Calculated properties

When Mg on S's site in free-standing monolayer 2H-WS2 is calculated with hybrid DFT (HSE06) (remark: such sites, shapes and spins missed their lab check), the spin magnetic moment per supercell, charge state +2 is 0.0 Bohr magnetons, the minimum Mg–S distance for defect charge +2 is 2.57 angstrom, the Bader net charge on magnesium in charge state +2 is 1.59 e, the spin magnetic moment per supercell, charge state +1 is 1 Bohr magnetons, the minimum Mg–S distance for defect charge +1 is 2.67 angstrom and the Bader net charge on magnesium in charge state +1 is 1.56 e.
When O on C's site with added H near the interface of nitrided SiO2 on the polar faces of 4H-SiC (3.3 Å into the 4H-SiC from interface 1, the Si face, (0001), of 4H-SiC against nitrided SiO2) is calculated with hybrid DFT (HSE06) (remark: one site in one model), the total spin magnetisation in charge state -1 is 0.00 Bohr magnetons.
We ran hybrid DFT (HSE06) on a complex of one oxygen vacancy and 2 hydrogen atoms near the interface of orthorhombic-phase HfO2(100) on amorphous SiO2 (0.3 Å into the orthorhombic HfO2 from interface 1) (remark: one site in one model; the passivant doesn't stay bonded at the defect; its depth differs with its charge) and found that its total spin magnetisation in charge state +3 is 1 Bohr magnetons and its maximum Hirshfeld spin moment on a single atom (Hf), charge state +3 is 0.35 Bohr magnetons.
We ran hybrid DFT (HSE06) on a regular As-As bond with added H and OH near the interface of Al2O3 on As-terminated In0.5Ga0.5As(001) (1.2 Å into the In0.5Ga0.5As from interface 1, the upper As-terminated (001) face of In0.5Ga0.5As against Al2O3) (remark: one site in one model) and found that its total spin magnetisation in charge state -1 is 1 Bohr magnetons and its maximum Hirshfeld spin moment on a single atom (As), charge state -1 is 0.36 Bohr magnetons.